## wurtzite ZnO with Na on 25% of the cation sites and Ga on 25% of the cation sites, stress-free, one quasi-random Zn24Na12Ga12O48 cell, uniform polarization reversal through the layered hexagonal structure
r²SCAN+rVV10 results
average volume per cation in the transition-state structure: 23.36 Å^3
c/a at the transition state: 1.270
calculated energy gap (at the transition state): 0.81 eV

## elementary step WO2Cl* + * → WO2* + Cl* on W(110)
r²SCAN+rVV10//rev-vdW-DF2 results
remark: the same calculation in rev-vdW-DF2 missed its lab check
Ea from the adsorbed reactant: 0.44 eV

## gas-phase DEA reaction WCl4Br + e⁻ → WCl3Br⁻ + Cl
r²SCAN-D4//ωB97X-D3(BJ) results
remark: not checked against measurements
minimum energy thermochemically required for the reaction at 0 K: 0.91 eV

## bare Ru(0001) surface, reaction [C5H7O2]* + RuCpEt(CO)2 → [C5H7O2]Ru(C5H5)Et(CO)* + CO (RuCpEt(CO)2 = dicarbonyl(cyclopentadienyl)(ethyl)ruthenium) at a full inhibitor layer of acetylacetone (enol) (bound by Hacac → C5H7O2* + ½ H2; 2.5 per nm²), less one molecule per cell,, 1.57 nm² cell, gas at 10 Pa
transition-state theory on rev-vdW-DF2//r²SCAN+rVV10 results
remark: not checked against measurements; from a constrained structure, not a true saddle; with estimated vibrations
common logarithm of the forward reaction rate coefficient (per second, from the adsorbed state) at 250 °C: 0.1

## orthorhombic (Pca2_1) ZrO2(001) ferroelectric capacitor with Ti-terminated TiN(111) electrodes at zero bias, 8 cation planes thick, rock-salt TiN strained to fit the film, abrupt single-domain model, polarization counted from cubic fluorite
r²SCAN+rVV10 results
remark: this method missed its lab check; a band edge is near the Fermi level in r2SCAN+rVV10, so carriers may spill into the film; includes any change in the interface's bonding
electron barrier change ΔΦn upon polarization switching (away from the electrode minus toward it): 0.62 eV
ΔφBn on switching P from pointing toward the electrode to pointing away from it, scaled to the thick-film limit: 0.76 eV
λ_eff: 0.062 angstrom

## elementary step Ir(C2H4)F5* + * → IrF5* + C2H4* on Ir(111)
optB88-vdW//rev-vdW-DF2 results
remark: this method puts whole depositions too far uphill
reaction energy E_rxn, non-interacting separate adsorbates: -0.14 eV

## Y adatom on free-standing monolayer 2H-MoTe2
r²SCAN+rVV10 results
remark: such values missed their lab check
transition level ε(0/-) measured from the VBM: 1.36 eV
transition level ε(0/-) measured down from the CBM: -0.19 eV
(0/-1) transition level referenced to vacuum: -3.71 eV

## alpha-quartz silicon dioxide (space group No. 154), N_O-Sn_Si, charge -1, atom: Sn with 1 N at 1.90 Å and 3 O at 1.95 to 1.97 Å, part of the defect
r²SCAN ΔSCF results
remark: such values missed their lab check, which had only other elements
Sn 3d core-level binding energy shift relative to substitutional Sn on the Si site in charge state 0: -2.13 eV
initial-state term of ΔEB(Sn 3d) (reference: Sn on the Si site, defect charge 0): -1.94 eV
final-state relaxation contribution to the Sn 3d BE shift (reference: Sn on the Si sublattice at charge 0): -0.19 eV

## SiBr3CH3 on Si-terminated tetragonal MoSi2(112)
r²SCAN+rVV10//rev-vdW-DF2 results
remark: the same calculation in rev-vdW-DF2 missed its lab check
adsorption energy ΔE_ads (exothermic negative): -0.56 eV
formation energy relative to CH4(g), SiH4(g), HBr(g) and H2(g): -2.91 eV

## Pca21-phase ZrO2 doped with 3.12% Al and 3.12% Ga (cation-site basis) and containing 1.56% compensating O vacancies (O-site basis), stress-free, one quasi-random Zr30AlGaO63 cell, single domain, axis 1 the long one and 3 along the polarization as counted from fluorite
r²SCAN+rVV10 results
remark: not checked against measurements
piezoelectric coefficient d31: -3.2 pm/V
piezoelectric coefficient d32: -4.4 pm/V
piezoelectric coefficient d15: -4.3 pm/V
piezoelectric coefficient d24: 16.7 pm/V

## Rh(cyclo[CCHCHCHCH])(C2H4)2* dissociation to Rh(C2H4)2* + cyclo[CCHCHCHCH]* over the Al/Rh-terminated (110) facet of RhAl
optB88-vdW//rev-vdW-DF2 results
remark: the same calculation in rev-vdW-DF2 missed its lab check
Ea from the adsorbed reactant: 0.38 eV

## Mo2Cl10(cr), molecular crystal, space group Pnma, 4 formula units per primitive cell
rev-vdW-DF2 results
remark: the crystal's electronic state is unsure
mean Mo–Cl bond distance: 2.353 angstrom
shortest intermolecular d(Cl···Cl): 3.51 angstrom
shortest Mo···Cl contact between neighbouring molecules: 4.26 angstrom